First-principles data

We ran r2SCAN+rVV10 on monoclinic ordered BiI0.5Br0.5 [#12] and found that its hole mass in the heaviest direction is 4.16 mₑ, its holes' distance to the next band at their edge is 0.41 eV, its electrons' least distance to the next band, among the states near their edge is 0.43 eV, its holes' least distance to the next band, among the states near their edge is 0.31 eV and its mean mass of the heavier carrier is 0.65 mₑ. We ran r2SCAN's bands with HSE06's correction to the gap (with spin-orbit coupling) on GaGe2Te [R3m] (temperature: 300, doping: 20) and found that its calculated band gap with spin-orbit coupling, negative for an overlap is 0.77 eV. When rhombohedral RbK2Ag3Bi2 [#166] is calculated with DFT (r2SCAN), the density is 5.72 g/cm³, the energy above competing phases is -12 meV/atom and the cohesive energy is 2.30 eV/atom. When hexagonal TiBeSi [#194] is calculated with phonons alone in PBEsol, at 300 K, the mean free path of electrons at 300 K is 15.5 nm. When rhombohedral NaLaTi2O6 (sodium lanthanum titanate) [#155] is calculated with rev-vdW-DF2, the energy of formation is -3.22 eV per atom. We ran DFT (r2SCAN) on LaC6 [P63/mmc] and found that its density is 4.50 g/cm³, its energy above competing phases is 13 meV/atom, its cohesive energy is 7.23 eV/atom and its states at Fermi level is 0.21 per eV per atom. When tetragonal LiBa2AgH6 [#123] is calculated with DFT (r2SCAN), the mean electron mass is 0.54 electron masses. We ran hybrid DFT (HSE06) on rhombohedral K2Pt3O4 [#166] and found that its calculated band gap is 2.78 eV. When rhombohedral BaPb2P2 [#160] is calculated with DFT (r2SCAN), the volume is 31.1 Å³ per atom. We ran HSE06+D3 on trigonal CaMgAsI [#164] and found that its energy of formation is -1.38 eV per atom. We ran r2SCAN+rVV10 on trigonal CaInSeBr3 [#156] and found that its mean electron mass is 0.29 electron masses. When Ra2Au3Ge5 [Ibam] is calculated with DFT (r2SCAN), the calculated band gap is 0.00 eV.